At the DFT-r2SCAN level, the (11-20) face of AlGa₂Pt₂ (space group P-3m1) (12.7 Å thick layer) shows a WF of 4.84 eV. According to r²SCAN+D3(BJ), a neutral Pt vacancy in NbRh2Pt (space group P4/mmm) (32-atom cell) has an electronic DOS in a window of about ±0.4 eV centered on the Fermi energy of 0.561 states/eV per atom.